DFT results

ordered Ga₀.₂Al₀.₈N in Imm2
functional: DFT (r2SCAN)
lowest ω_opt(Γ) (< 0 if imaginary): 162.3 1/cm
mean κ_lat (T = 300 K): 109.9 W/(m K)
directionally averaged lattice thermal conductivity at 300 K without isotope scattering: 113.5 W/(m K)

AgNCO in P21/m, -1.5% uniaxial strain along [100]
functional: HSE06+D3
theoretical band gap: 4.46 eV